PBEsol predicts that Pb2TiSnO6 (Pmm2) (+1% biaxial strain in the (100) plane) has a m$_{e}$* of 0.59 m0.
rSCAN predicts that Li3PS2Se2 (Fmm2) (-3% uniaxial strain along [001]) has a m$_{e}$* of 0.61 m0.
PBE+D3(BJ) gives S1 Se5 Sn3 (P3m1, no. 156) a m$_{e}$* of 0.28 m0.
PBEsol predicts that SrCaTi2O6 (I-42m) (-3.6% biaxial strain in the (001) plane, other dimensions held) (remark: doubtful) has a m$_{e}$* of 0.88 m0.
PBE gives Ge1 N4 Si1 Zn2 (Pc, no. 7) a m$_{e}$* of 0.25 m0.
PBEsol gives Ge3 N8 Si3 (Pm, no. 6) (-3% biaxial strain in the (001) plane, other dimensions held) (remark: doubtful) a m$_{e}$* of 0.46 m0.
PBE predicts that O5 Sb1 Ta1 (Pm, no. 6) has a m$_{e}$* of 0.49 m0.
revPBE+D3(BJ) predicts that GeSiO4 (I41md) (-1% uniaxial strain along [110]) has a m$_{e}$* of 0.34 m0.
PBEsol gives c-boron nitride a m$_{e}$* of 0.38 m0.
PBEsol predicts that high quartz (silicon dioxide) (+1% biaxial strain in the (0001) plane) has a m$_{e}$* of 0.52 m0. Measurements on SiO2 (amorphous) find an electron mass of 0.5 m_e (film, tunnelling effective mass, thermally grown thin oxide, Fowler-Nordheim tunnelling).
PBE+D3(BJ) predicts that Ga1 In3 S1 Se3 (P3m1, no. 156) has a m$_{e}$* of 0.09 m0.
PBE gives Mn1 S5 Zn4 (P3m1, no. 156) (-0.8% biaxial strain in the (11-20) plane) a m$_{e}$* of 2.37 m0.